hybrid DFT (HSE06) predicts that the point defect In_Pb (next to 3 Se) in triclinic PbCdSeTe (#1) (site fraction 1/9) has a theoretical largest energy gap near the Fermi level of 0.325 eV and a theoretical electronic gap between occupied and empty levels of 0.000 eV. PET-MAD-S 1.6 (machine-learned potential) predicts that tetragonal AuSnSb2 (#122) has an isotropic shear modulus μ (Hill approximation) of 10.75 GPa, a Young's modulus (Voigt–Reuss–Hill average) of 30.20 GPa, a C11 of 58.00 GPa, a C12 of 50.21 GPa, a C13 of 48.47 GPa and a C33 of 62.80 GPa. DFT (r2SCAN) predicts that orthorhombic MoAs2 (#36) has an a-axis lattice constant of 3.274 Å, a unit-cell edge length b of 11.76 Å, a lattice parameter c of 5.321 Å, a density ρ of 7.966 g cm⁻³, an avg. NN distance r_NN of 2.464 Å and a minimum interatomic distance of 2.402 Å. DFT (r2SCAN) gives the tetragonal In8Al(100) surface (#139) (20.3 Å thin film) an electron work function of 4.00 eV. DFT-PBEsol predicts that monoclinic Sc5S2 (#15) has a lowest zone-centre optic mode frequency (negative when imaginary) of 85.38 cm⁻¹. DFT (r2SCAN) predicts that the (100) surface of Ir4Rh4Ni (I4/mmm) (8.0 Å film) has a DOS within ~0.2 eV of E_F of 1.421 states/eV per atom. DFT (r2SCAN) predicts that the point defect Ti_Sc (site 2 of 2) in rhombohedral YScO3 (#146) (site fraction 1/8) has a substitution energy E_sub of 2.05 eV. HISS predicts that As substituting for Sn in Zr5Sn3Si (P63/mcm) (1 in 12) has a DOS within ~0.4 eV of E_F of 0.409 states/eV per atom. MACE-MPA-0 (machine-learned potential) predicts that the point defect O_N (next to 4 Ti and 2 Zr) in tetragonal ordered Zr0.25Ti0.75N (#139) (site fraction 1/16) has a substitution energy E_sub of -1.79 eV. DFT-PBEsol predicts that orthorhombic PtTe5 (#65) (remark: doubtful) has a DOS within ~0.4 eV of E_F of 0.365 states/eV per atom. DFT (r2SCAN) predicts that cubic Zr7In (#225) has an a-axis lattice constant of 9.026 Å. HSE03 gives CsKTl2Se4 (I422) a reciprocal of the direction-averaged inverse hole effective mass of 0.695 m_0. vdW-DF-cx gives H4Mn2P2SO9 (P1) (close pair) (remark: not the ground state) a net μ_spin per cell of 16 μB and a largest on-site spin moment of 3.592 μB. PBEsol+DMFT gives monoclinic WMo2SnS8 (#6) a theoretical band-gap energy of 0.00 eV. DFT-PBEsol predicts that the (11-20) surface of Rb2K2BeAs2 (R-3m) (14.2 Å film) has a CBM depth below vacuum of 2.30 eV. r2SCAN-L predicts that rhombohedral Y4Zn3Ga (#166) has a DOS within ~0.4 eV of E_F of 0.754 states/eV per atom.